Calculated properties

Crystal & Space group & Case & Functional & Remark & Result \\
\hline
RuNiAl2 & Fm-3m & Au on the Ni site, 1 in 8 & rev-vdW-DF2 & doubtful: it includes the strain energy of another functional's geometry & substitution energy 1.09 eV \\
ordered Ta0.2Nb0.8Ru (1 0 0) surface & C2/m & 19.9 Å film & r²SCAN & - & work function 3.96 eV \\
Y2ScInN4 (1 0 0) surface & I4/mmm & 7.2 Å film & LDA & - & ionization potential 3.56 eV \\
ordered AlP0.75Sb0.25 & Cm & neutral native Al interstitial, 32-atom cell, from the pure elements & PET-OMAD-S+D3(BJ) (machine-learned potential) & - & defect formation energy 2.04 eV \\
antifluorite Rb2Se (1 1 1) surface & Fm-3m & 4.6 Å film & GGA-PBEsol & - & ionization potential 3.05 eV \\
ordered AlSe0.625S0.375 & P3m1 & neutral Se vacancy (site 5 of 5), 48-atom cell & PBE0@PBE & doubtful & calculated widest gap near the Fermi level 2.324 eV \\
MnPdNiAl & P4mm & (110) surface, 8.3 Å film & GGA-PBEsol & - & calculated band gap 0.00 eV \\
ordered Ge1.5Si1.5N4 & R3 & C on the N site (next to 3 Si), 1 in 16 & r²SCAN & - & substitution energy 2.78 eV \\